| Crystal | Method | Remark | Electronic reaction energy [eV] | Reaction free energy with each gas at 1 bar (200 °C) [eV] | Reaction free energy with each gas at 1 bar (300 °C) [eV] | Reaction free energy with each gas at 1 bar (400 °C) [eV] |
|---|---|---|---|---|---|---|
| the reaction 13/5 Ti5Si3(s) + SiH4(g) → 11/5 Ti5Si4(s) + 2 TiH2(s) | optB88-vdW//rev-vdW-DF2 | not checked against measurements | -3.02 | -1.95 | -1.75 | -1.54 |